* Mo3Si (Pm-3n, cubic), Mo randomly substituted for Si, 12.0 per 100 lattice sites, or 48% of the Si sites: r2SCAN on PBEsol geometries rough share of the projected density of states at the Fermi level (on Si) 1 %, rough share of the projected density of states at the Fermi level (on Mo) 99 %
* Mo (Im-3m, cubic), Al randomly substituted for Mo, 12.0 per 100 lattice sites: r2SCAN on PBEsol geometries rough share of the projected density of states at the Fermi level (on Mo) 100 %, rough share of the projected density of states at the Fermi level (on Al) 0.0 %
* RhSi (Pnma), randomly placed Rh vacancies, 3.0 per 100 lattice sites, or 6% of the Rh sites: r2SCAN on PBEsol geometries rough share of the projected density of states at the Fermi level (on Si) 10 %, rough share of the projected density of states at the Fermi level (on Rh) 90 %
* TiAl (P4/mmm, tetragonal), chemical (antisite) disorder, long-range order parameter 0.49, where 1 is ordered and 0 random: r2SCAN on PBEsol geometries rough share of the projected density of states at the Fermi level (on Ti) 96 %, rough share of the projected density of states at the Fermi level (on Al) 4 %
* WSi2 (I4/mmm), randomly placed interstitial O atoms, 5.8 per 100 lattice sites: r2SCAN on PBEsol geometries rough share of the projected density of states at the Fermi level (on W) 76 %, rough share of the projected density of states at the Fermi level (on Si) 21 %, rough share of the projected density of states at the Fermi level (on O) 3 %
* TaC (Fm-3m, cubic), Ti randomly substituted for Ta, 12.0 per 100 lattice sites, or 24% of the Ta sites: r2SCAN on PBEsol geometries rough share of the projected density of states at the Fermi level (on Ta) 61 %, rough share of the projected density of states at the Fermi level (on C) 16 %, rough share of the projected density of states at the Fermi level (on Ti) 22 %
* RhAl (Pm-3m), randomly placed Rh atoms on Al sites, 2.8 per 100 lattice sites, or 6% of the Al sites: r2SCAN on PBEsol geometries rough share of the projected density of states at the Fermi level (on Rh) 99 %, rough share of the projected density of states at the Fermi level (on Al) 1 %
* TaN (P-6m2, hexagonal), H randomly substituted for N, 5.9 per 100 lattice sites, or 12% of the N sites: r2SCAN on PBEsol geometries rough share of the projected density of states at the Fermi level (on Ta) 93 %, rough share of the projected density of states at the Fermi level (on N) 6 %, rough share of the projected density of states at the Fermi level (on H) 1 %
* W (Im-3m, cubic), random distribution of interstitial oxygen, 6.0 per 100 lattice sites: r2SCAN on PBEsol geometries rough share of the projected density of states at the Fermi level (on W) 99 %, rough share of the projected density of states at the Fermi level (on O) 1 %
* IrAl (Pm-3m, cubic), Cu randomly substituted for Al, 2.8 per 100 lattice sites, or 6% of the Al sites: r2SCAN on PBEsol geometries rough share of the projected density of states at the Fermi level (on Ir) 94 %, rough share of the projected density of states at the Fermi level (on Al) 1 %, rough share of the projected density of states at the Fermi level (on Cu) 5 %
* Cu (Fm-3m), randomly placed Ru atoms on Cu sites, 2.9 per 100 lattice sites: r2SCAN on PBEsol geometries rough share of the projected density of states at the Fermi level (on Cu) 83 %, rough share of the projected density of states at the Fermi level (on Ru) 17 %
* Ta2N (P-3m1, trigonal), Al randomly substituted for Ta, 6.1 per 100 lattice sites, or 9% of the Ta sites: r2SCAN on PBEsol geometries rough share of the projected density of states at the Fermi level (on Ta) 94 %, rough share of the projected density of states at the Fermi level (on N) 6 %, rough share of the projected density of states at the Fermi level (on Al) 0.0 %
* amorphous ScSi (a-ScSi), melt-quenched: r2SCAN on PBEsol geometries (remark: a learned potential made the glass) rough share of the projected density of states at the Fermi level (on Sc) 88 %, rough share of the projected density of states at the Fermi level (on Si) 12 %
* Ta (Im-3m, cubic), Al randomly substituted for Ta, 12.0 per 100 lattice sites: r2SCAN on PBEsol geometries rough share of the projected density of states at the Fermi level (on Ta) 100 %, rough share of the projected density of states at the Fermi level (on Al) 0.0 %
* LiAl (Fd-3m, cubic), chemical (antisite) disorder, long-range order parameter 0.75, where 1 is ordered and 0 random: r2SCAN on PBEsol geometries rough share of the projected density of states at the Fermi level (on Li) 31 %, rough share of the projected density of states at the Fermi level (on Al) 69 %
* CuAl2 (I4/mcm, tetragonal), chemical (antisite) disorder, long-range order parameter 0.74, where 1 is ordered and 0 random: r2SCAN on PBEsol geometries rough share of the projected density of states at the Fermi level (on Cu) 55 %, rough share of the projected density of states at the Fermi level (on Al) 45 %
* amorphous Zr2Si (a-Zr2Si), melt-quenched: r2SCAN on PBEsol geometries (remark: a learned potential made the glass) rough share of the projected density of states at the Fermi level (on Zr) 95 %, rough share of the projected density of states at the Fermi level (on Si) 5 %
* Ir (Fm-3m, cubic), random distribution of interstitial boron, 12.0 per 100 lattice sites: r2SCAN on PBEsol geometries rough share of the projected density of states at the Fermi level (on Ir) 100 %, rough share of the projected density of states at the Fermi level (on B) 0.0 %
* NiSi (Pnma, orthorhombic), Si lattice sites left vacant at random, 6.2 per 100 lattice sites, or 12% of the Si sites: r2SCAN on PBEsol geometries (remark: many defects may have changed form on relaxing; a cell changed shape, which a film might not allow) rough share of the projected density of states at the Fermi level (on Ni) 86 %, rough share of the projected density of states at the Fermi level (on Si) 14 %
* TiSi2 (Fddd, orthorhombic), Ti lattice sites left vacant at random, 11.9 per 100 lattice sites, or 36% of the Ti sites: r2SCAN on PBEsol geometries rough share of the projected density of states at the Fermi level (on Ti) 69 %, rough share of the projected density of states at the Fermi level (on Si) 31 %
* ScAl (Pm-3m), randomly placed Al vacancies, 6.1 per 100 lattice sites, or 12% of the Al sites: r2SCAN on PBEsol geometries rough share of the projected density of states at the Fermi level (on Sc) 96 %, rough share of the projected density of states at the Fermi level (on Al) 4 %
* AuAl2 (Fm-3m, cubic), Al randomly substituted for Au, 5.8 per 100 lattice sites, or 17% of the Au sites: r2SCAN on PBEsol geometries rough share of the projected density of states at the Fermi level (on Al) 45 %, rough share of the projected density of states at the Fermi level (on Au) 55 %
* Al3Sc (Pm-3m, cubic), chemical (antisite) disorder, long-range order parameter 0.49, where 1 is ordered and 0 random: r2SCAN on PBEsol geometries rough share of the projected density of states at the Fermi level (on Sc) 74 %, rough share of the projected density of states at the Fermi level (on Al) 26 %
* Pt2Al3 (P-3m1, trigonal), Al randomly substituted for Pt, 6.0 per 100 lattice sites, or 15% of the Pt sites: r2SCAN on PBEsol geometries rough share of the projected density of states at the Fermi level (on Al) 26 %, rough share of the projected density of states at the Fermi level (on Pt) 74 %
* amorphous W36Si24N40 (a-W36Si24N40), melt-quenched: r2SCAN on PBEsol geometries (remark: a learned potential made the glass) rough share of the projected density of states at the Fermi level (on W) 84 %, rough share of the projected density of states at the Fermi level (on Si) 5 %, rough share of the projected density of states at the Fermi level (on N) 11 %
* TiSi (Pnma), randomly placed Si atoms on Ti sites, 3.1 per 100 lattice sites, or 6% of the Ti sites: r2SCAN on PBEsol geometries rough share of the projected density of states at the Fermi level (on Ti) 89 %, rough share of the projected density of states at the Fermi level (on Si) 11 %
* NiSi2 (Fm-3m, cubic), Si lattice sites left vacant at random, 5.8 per 100 lattice sites, or 9% of the Si sites: r2SCAN on PBEsol geometries rough share of the projected density of states at the Fermi level (on Ni) 68 %, rough share of the projected density of states at the Fermi level (on Si) 32 %
* amorphous TiC (a-TiC), melt-quenched: r2SCAN on PBEsol geometries (remark: some light atoms bonded to each other; not fully relaxed; a learned potential made the glass) rough share of the projected density of states at the Fermi level (on Ti) 91 %, rough share of the projected density of states at the Fermi level (on C) 9 %
* Al6Re (Cmcm, orthorhombic), chemical (antisite) disorder, long-range order parameter 0.75, where 1 is ordered and 0 random: r2SCAN on PBEsol geometries (remark: the perfect host distorts too) rough share of the projected density of states at the Fermi level (on Al) 38 %, rough share of the projected density of states at the Fermi level (on Re) 62 %
* TiN (Fm-3m, cubic), Al randomly substituted for Ti, 2.9 per 100 lattice sites, or 6% of the Ti sites: r2SCAN on PBEsol geometries rough share of the projected density of states at the Fermi level (on Ti) 89 %, rough share of the projected density of states at the Fermi level (on N) 11 %, rough share of the projected density of states at the Fermi level (on Al) 0.0 %
* amorphous Rh20Al80, melt-quenched: r2SCAN on PBEsol geometries (remark: a learned potential made the glass) rough share of the projected density of states at the Fermi level (on Rh) 59 %, rough share of the projected density of states at the Fermi level (on Al) 41 %
* HfN (Fm-3m), randomly placed C atoms on N sites, 5.8 per 100 lattice sites, or 12% of the N sites: r2SCAN on PBEsol geometries rough share of the projected density of states at the Fermi level (on Hf) 83 %, rough share of the projected density of states at the Fermi level (on N) 15 %, rough share of the projected density of states at the Fermi level (on C) 2 %